HSE06 predicts that ThZr₂O₆ (P-31m, trigonal) has a calculated bandgap energy of 5.76 eV.